Calculated properties

## AgAlSe2(101) (I-42d)/InGaAs2(100) (P-4m2) [zincblende (110)]
r²SCAN+rVV10 results
work of separation (WoS): 0.54 J/m^2
smallest cross-interface atomic separation: 2.52 Å
interfacial dipole energy: 0.29 eV

## HfZrO4(001) (P21) [ferroelectric hafnia (100)]/Sb2Te3(0001) (R-3m)
r²SCAN+rVV10 results
work of separation (WoS): 0.33 J/m^2
smallest cross-interface atomic separation: 3.16 Å
interfacial dipole energy: 0.21 eV